DFT results

Sn4HfZr3S12 (Pm) by CAM-B3LYP (remark: doubtful: it includes the strain energy of another functional's geometry) -> energy of mixing from SnZrS3 and SnHfS3 in the Pnma structure 0.493 meV/atom